We ran B2GP-PLYP-D3(BJ)//ωB97X-D3(BJ) on the gas-phase dissociative electron attachment e⁻ + Co(CO)2(NO)(SMe2) → Co(CO)(NO)(SMe2)⁻ + CO (remark: not checked against measurements) and found that its 0 K thermochemical threshold energy is 0.98 eV. When electron-impact dissociative attachment of SeH(NiPr2) gas forming Se(NiPr2) and H⁻ is calculated with PBE0-D3(BJ)//ωB97X-D3(BJ) (remark: not checked against measurements), the 0 K thermochemical threshold energy is 1.92 eV. We ran ωB97M-V//ωB97X-D3(BJ) on the gas-phase dissociative electron attachment e⁻ + CoCp(CO)(NMe3) → Co(CO)(NMe3) + Cp⁻ (remark: not checked against measurements; a ground state's spin is unsure) and found that its 0 K thermochemical threshold energy is 1.18 eV. When the gas-phase dissociative ionization e⁻ + TaCl3(OiPr)2 → TaCl2(OiPr)2⁺ + Cl + 2 e⁻ is calculated with r²SCAN-D4//ωB97X-D3(BJ) (remark: not checked against measurements), the 0 K thermochemical threshold energy is 9.69 eV. When the gas-phase dissociative ionization e⁻ + Co(CO)(NO)(NMe3) → Co(CO)(NO) + NMe3⁺ + 2 e⁻ is calculated with B2GP-PLYP-D3(BJ)//ωB97X-D3(BJ) (remark: not checked against measurements), the 0 K thermochemical threshold energy is 8.53 eV. When the gas-phase ion-pair formation e⁻ + P(NHMe)3 → P(NHMe)2⁺ + NHMe⁻ + e⁻ is calculated with r²SCAN-D4//ωB97X-D3(BJ) (remark: not checked against measurements), the 0 K thermochemical threshold energy is 8.32 eV. We ran CCSD(T)//ωB97X-D3(BJ) on the gas-phase dissociative electron attachment e⁻ + Hdmamp → dmamp + H⁻ (parent molecule: 1-dimethylamino-2-methyl-2-propanol, dmamp: 1-dimethylamino-2-methyl-2-propoxyl radical) (remark: not checked against measurements) and found that its 0 K thermochemical threshold energy is 3.83 eV. When the gas-phase dissociative ionization e⁻ + SbMe2(NHtBu) → SbMe2⁺ + NHtBu + 2 e⁻ is calculated with CCSD(T)//ωB97X-D3(BJ) (remark: not checked against measurements), the 0 K thermochemical threshold energy is 10.09 eV. We ran PBE0-D3(BJ)//ωB97X-D3(BJ) on the gas-phase dissociative ionization e⁻ + Pt(vtms)(CO)2 → Pt(vtms)(CO) + CO⁺ + 2 e⁻ (vtms: vinyltrimethylsilane) (remark: not checked against measurements) and found that its 0 K thermochemical threshold energy is 15.48 eV. We ran CCSD(T)//ωB97X-D3(BJ) on the gas-phase ion-pair formation e⁻ + Zr(NMe2)(OH)3 → Zr(OH)3⁻ + NMe2⁺ (rearranged) + e⁻ (remark: not checked against measurements) and found that its 0 K thermochemical threshold energy is 9.10 eV. We ran ωB97M-V//ωB97X-D3(BJ) on the gas-phase ion-pair formation e⁻ + SeMe(NEt2) → Se(NEt2)⁺ + CH3⁻ + e⁻ (remark: not checked against measurements) and found that its 0 K thermochemical threshold energy is 9.67 eV. When the gas-phase dissociative electron attachment e⁻ + PdCp2 → PdCp + Cp⁻ is calculated with r²SCAN-D4//ωB97X-D3(BJ) (remark: not checked against measurements; a ground state's spin is unsure; a structure keeps a stray imaginary mode), the 0 K thermochemical threshold energy is 1.03 eV.